* Pca2₁ HfO2 with 18.8% Yb on cation sites, compensated by vacancies on 4.69% of O sites, zero stress, single Hf26Yb6O61 SQS, single domain, axis 1 ∥ long axis, axis 3 ∥ P (fluorite reference): HSE06 (remark: not checked against measurements; the polar phase is strongly distorted; a more distorted form of the stress-free polar phase is lower) piezoelectric constant e33 0.20 C/m², piezoelectric constant e31 0.59 C/m², piezoelectric constant e32 -0.12 C/m², piezoelectric constant e15 0.31 C/m², piezoelectric constant e24 0.71 C/m²
* rock-salt TiN [No. 225], Mn incorporated on the Ti sublattice: PBEsol (remark: energies and stresses disagree on it; not checked against measurements) defect relaxation volume -0.3 Å3
* reaction Ru(EtCp)(dmpd)* → Ru(cyclo[C(CH2CH3)CCHCHCH])(dmpd)* + H* on Ru(10-15), dmpd: 2,4-dimethylpentadienyl: harmonic transition-state theory on rev-vdW-DF2 (remark: this method missed its lab check on barriers; the barrier may be far too high, as the path may not begin at the reactant's lowest pose) base-10 logarithm of the forward reaction rate constant in s⁻¹ at 200 °C 3.3, base-10 logarithm of the forward reaction rate constant in s⁻¹ at 300 °C 5.0, base-10 logarithm of the forward reaction rate constant in s⁻¹ at 400 °C 6.1, lg(k_rev/s⁻¹) at 300 °C, site-normalised, unit coverages -9.9, log₁₀ of the surface reaction probability per collision from the gas phase at 300 °C 0.0
* slab model of the antipolar orthorhombic Pbca HfO2 (010) surface (free-standing, 6 cation layers), hkl for a 10.0 × 5.2 × 5.0 Å cell, ε_biax = +3%, bare: r2SCAN+rVV10 (remark: not checked against measurements) in-plane cation–anion polar displacement magnitude δ∥ at the film center 0.063 Å, out-of-plane cation–anion polar displacement magnitude δ⊥ at the film center 0.000 Å
* orthorhombic Al2Ti [No. 65], Al self-interstitial, Al-Al dumbbell on Al site, roughly along ⟨100⟩, a < b setting: RPBE + dilute-defect thermodynamics with r2SCAN vibrations (remark: not checked against measurements) log₁₀ of the thermal-equilibrium defect concentration per lattice site at 400 °C at exact stoichiometry -25.3, log10 of the equilibrium defect concentration per lattice site at 400 °C with 0.2 at.% excess Al -23.6, log10 of the equilibrium defect concentration per lattice site at 400 °C with 0.2 at.% excess Ti -27.0
* the gas-phase dissociative ionization e⁻ + GeCl(NH2) → Ge(NH2)⁺ + Cl + 2 e⁻: PBE0-D3(BJ)//ωB97X-D3(BJ) (remark: not checked against measurements) 0 K thermochemical threshold energy 11.06 eV
* bare InP(110) following fluorine adsorption, 16.3 × 10¹⁴ cm⁻² F added, 1.47 nm² slab cell: RPBE//r2SCAN+rVV10 (remark: a rebuilt layer, which a real surface needn't reach; r2SCAN+rVV10 missed its lab check on level shifts) vacuum level shift relative to the unmodified surface, referenced to the electrostatic potential deep in the slab 0.52 eV
* pristine Mo(110), 1-octanethiol adsorbed, in-plane cell area 1.54 nm²: r2SCAN+rVV10 change in surface dipole moment per simulation cell upon adsorption (positive when its positive end faces outward) 0.83 e Å, adsorbate-induced work function shift -0.99 eV, zero-point energy (ZPE) contribution to the adsorption energy -0.04 eV, entropy of adsorption in the harmonic approximation at 250 °C and 1 bar -224 J/(mol K)
* Te-substituted rutile TiO2 (2 Te_Ti per 8-f.u. cell), one quasirandom arrangement, vanishing stress tensor, sp. gr. Cm, ideal rutile crystal axes labeled so that a ≤ b: PBEsol (remark: the same calculation in r2SCAN+rVV10 missed its lab check; the cell is polar, so this may be a frozen ferroelectric's response; undoped rutile TiO2 comes out much too soft) frequency of the a-polarised soft phonon 45 cm⁻¹, soft-mode frequency (E ∥ b) 45 cm⁻¹, soft phonon frequency for polarization along c 50 cm⁻¹, fraction of the a-axis ionic permittivity due to the soft mode 0.49, soft-mode share of the b-axis lattice permittivity 0.49, soft-mode fraction of the ionic dielectric tensor component ε_ion,cc 0.36
* Ta + W system (two neutral atoms in free space), CM-frame energies, classical scattering off the repulsive wall of the lowest electronic state found: scalar-relativistic ωB97M-V (remark: not checked against measurements) momentum-transport cross section for collisions at 100 eV 4.91 Å², momentum-transport cross section for collisions at 300 eV 3.40 Å², momentum-transport cross section for collisions at 1000 eV 2.10 Å², momentum-transport cross section for collisions at 3000 eV 1.25 Å²
* gaseous AsCl2(SMe), name: dichloro(methanethiolato)arsine: r2SCAN-D4//ωB97X-D3(BJ) (remark: not checked against measurements) IE_v 9.37 eV, adiabatic ionisation potential (AIP) 8.96 eV, EA_v 0.32 eV, electron affinity (adiabatic) 1.73 eV, E(neutral) − E(anion) at the anion's equilibrium geometry 2.96 eV
* amorphous InGaZnO4 of low density (4.75 g/cm³), Ga atom (neighbours O at 1.82, 1.88 and 1.91 Å; H at 1.55 Å; nearest metal Zn at 2.96 Å; 1.55 Å from the defect) at an O vacancy holding one H (charge -1; as H on metal; the missing O was bonded to 2 In and 1 Ga; nearest metals Ga at 1.7 Å, In at 2.6 Å, Ga at 3.2 Å, Zn at 3.3 Å and In at 3.5 Å): r²SCAN (remark: not checked against measurements; a learned potential made the glass; it may ionize in a larger cell; metals trap two of the electrons, and in HSE06 such forms are almost never as stable as charge +1; without the cell's charged background, about 0.2 eV higher per unit of positive charge; with the core hole its sign may differ) initial-state Ga 1s core-level binding energy shift relative to the Ga average in the defect-free film 0.05 eV, initial-state contribution to the Ga 1s binding energy shift, referenced to the same atom with no defect present 0.05 eV